Calculated properties

RaEuCl4 (P4/mmm) / r2SCAN+rVV10 / enthalpy of formation: -2.86 eV per atom
MgHf6Rh5 (Immm) / r2SCAN meta-GGA / worst-axis resistivity scaling figure of merit ρ0 × λ: 29.2 ×10⁻¹⁶ Ω m²